{"compound": "Be2Si2As3P", "space_group": "Pm", "method": "rSCAN", "remark": "doubtful: it includes the strain energy of another functional's geometry", "energy relative to the composition-weighted average of BeSiP2 and BeSiAs2 in their R3m forms [meV/atom]": 17.41}